DFT results

clean W(110) vs. amorphous HfO₂ with 6.7 OH/nm², initial uptake of MoO2Cl2 after the inhibitor (dimethylamino)trimethylsilane (100 Pa; a layer with a one-molecule gap in each cell wherever it stays), precursor supplied at 10 Pa / transition-state theory on r2SCAN+rVV10 (no better than guessing on published processes) (remark: this method missed its lab check on sticking probabilities; first steps on ideal surfaces, not a film's selectivity; one patch of a glass that a learned potential made; this approach missed its lab check on selectivity; uptake on W(110) may be too high) / log10(R_W(110)/R_HfO₂) for uptake at 250 °C: 0.0